Simulation summary

Formula	Symmetry	System	Theory	Result
Sc3AlN4	Pm-3m	-1.5% uniaxial strain along [001]	WC	theoretical minimum direct band gap 0.248 eV
SrHfIrAl	F-43m	-	HSE03	theoretical minimum direct band gap 1.677 eV; direction-averaged hole mass mh (harmonic mean) 0.353 m_0
CaTiF6 (calcium hexafluorotitanate)	Fm-3m	-	MVS	theoretical minimum direct band gap 5.514 eV
RbMgCsF4	I4mm	-	rev-vdW-DF2	theoretical minimum direct band gap 6.231 eV